1. rhombohedral diyttrium carbide (Y2C) (R-3m), under biaxial strain of -2% in the (0001) plane: PET-MAD-S 1.6 (machine-learned potential) elastic strain energy 9.366 meV/atom, average in-plane stress (tensile positive) -3.422 GPa